First-principles data

r²SCAN+rVV10 run on K2Ga4O7 in P-31m finished: splitting between the lowest and next conduction bands at the conduction band minimum = 3.42 eV, minimum VB1–VB2 splitting over states near the VBM = 0.00 eV, m_h* along the lightest direction = 1.85 m0, hole effective mass in the heaviest direction = 7.42 m0, absolute VBM offset between spin channels = 0.00 eV, energy separation between the highest and second-highest valence bands at the VBM k-point = 0.17 eV
r²SCAN+rVV10 run on BiAuW2O8 in C2/m finished: splitting between the lowest and next conduction bands at the conduction band minimum = 0.24 eV, minimum VB1–VB2 splitting over states near the VBM = 0.06 eV, m_h* along the lightest direction = 1.21 m0, hole effective mass in the heaviest direction = 10.3 m0, absolute VBM offset between spin channels = 0.00 eV, energy separation between the highest and second-highest valence bands at the VBM k-point = 0.11 eV
r²SCAN+rVV10 run on wurtzite-stannite Cu2CdSiSe4 finished: splitting between the lowest and next conduction bands at the conduction band minimum = 0.80 eV, minimum VB1–VB2 splitting over states near the VBM = 0.05 eV, m_h* along the lightest direction = 0.38 m0, hole effective mass in the heaviest direction = 1.85 m0, absolute VBM offset between spin channels = 0.00 eV, energy separation between the highest and second-highest valence bands at the VBM k-point = 0.13 eV
r²SCAN+rVV10 run on Ag3Sc(PO4)2 in C2/m finished: splitting between the lowest and next conduction bands at the conduction band minimum = 2.29 eV, minimum VB1–VB2 splitting over states near the VBM = 0.49 eV, m_h* along the lightest direction = 2.37 m0, hole effective mass in the heaviest direction = 15.71 m0, absolute VBM offset between spin channels = 0.00 eV, energy separation between the highest and second-highest valence bands at the VBM k-point = 0.71 eV
r²SCAN+rVV10 run on Mg3MoO6 in R-3 finished: splitting between the lowest and next conduction bands at the conduction band minimum = 0.08 eV, minimum VB1–VB2 splitting over states near the VBM = 0.12 eV, m_h* along the lightest direction = 5.34 m0, hole effective mass in the heaviest direction = 7.33 m0, absolute VBM offset between spin channels = 0.00 eV, energy separation between the highest and second-highest valence bands at the VBM k-point = 0.32 eV
r2SCAN run on Mg2Ge3O8 in C2/m finished: splitting between the lowest and next conduction bands at the conduction band minimum = 3.18 eV, minimum VB1–VB2 splitting over states near the VBM = 0.03 eV, m_h* along the lightest direction = 2.83 m0, hole effective mass in the heaviest direction = 10.72 m0, absolute VBM offset between spin channels = 0.00 eV, energy separation between the highest and second-highest valence bands at the VBM k-point = 0.18 eV
r²SCAN+rVV10 run on SrZnO2 in Pnma finished: splitting between the lowest and next conduction bands at the conduction band minimum = 1.64 eV, minimum VB1–VB2 splitting over states near the VBM = 0.00 eV, m_h* along the lightest direction = 0.82 m0, hole effective mass in the heaviest direction = 37.71 m0, absolute VBM offset between spin channels = 0.00 eV, energy separation between the highest and second-highest valence bands at the VBM k-point = 0.01 eV
r²SCAN+rVV10 run on CuAlTe2 in I-42d finished: splitting between the lowest and next conduction bands at the conduction band minimum = 0.02 eV, minimum VB1–VB2 splitting over states near the VBM = 0.00 eV, m_h* along the lightest direction = 0.53 m0, hole effective mass in the heaviest direction = 0.58 m0, absolute VBM offset between spin channels = 0.00 eV, energy separation between the highest and second-highest valence bands at the VBM k-point = 0.08 eV
r²SCAN+rVV10 run on hexagonal InGaO3 in P63/mmc finished: splitting between the lowest and next conduction bands at the conduction band minimum = 2.37 eV, minimum VB1–VB2 splitting over states near the VBM = 0.01 eV, m_h* along the lightest direction = 1.51 m0, hole effective mass in the heaviest direction = 4.09 m0, absolute VBM offset between spin channels = 0.00 eV, energy separation between the highest and second-highest valence bands at the VBM k-point = 0.29 eV
r²SCAN+rVV10 run on InGaSe3 in P61 finished: splitting between the lowest and next conduction bands at the conduction band minimum = 0.43 eV, minimum VB1–VB2 splitting over states near the VBM = 0.00 eV, m_h* along the lightest direction = 1.36 m0, hole effective mass in the heaviest direction = 3.18 m0, absolute VBM offset between spin channels = 0.00 eV, energy separation between the highest and second-highest valence bands at the VBM k-point = 0.10 eV
r²SCAN+rVV10 run on chalcopyrite CuGaSe2 in I-42d finished: splitting between the lowest and next conduction bands at the conduction band minimum = 1.50 eV, minimum VB1–VB2 splitting over states near the VBM = 0.03 eV, m_h* along the lightest direction = 0.49 m0, hole effective mass in the heaviest direction = 0.71 m0, absolute VBM offset between spin channels = 0.00 eV, energy separation between the highest and second-highest valence bands at the VBM k-point = 0.11 eV [lab value: hole mass 1.2 m_e]
r2SCAN run on MgHgO2 in R-3m finished: splitting between the lowest and next conduction bands at the conduction band minimum = 3.14 eV, minimum VB1–VB2 splitting over states near the VBM = 0.00 eV, m_h* along the lightest direction = 1.42 m0, hole effective mass in the heaviest direction = 2.83 m0, absolute VBM offset between spin channels = 0.00 eV, energy separation between the highest and second-highest valence bands at the VBM k-point = 0.00 eV
r2SCAN run on Ga3SiCN3 in Pm finished: splitting between the lowest and next conduction bands at the conduction band minimum = 1.77 eV, minimum VB1–VB2 splitting over states near the VBM = 0.08 eV, m_h* along the lightest direction = 0.39 m0, hole effective mass in the heaviest direction = 2.24 m0, absolute VBM offset between spin channels = 0.00 eV, energy separation between the highest and second-highest valence bands at the VBM k-point = 0.16 eV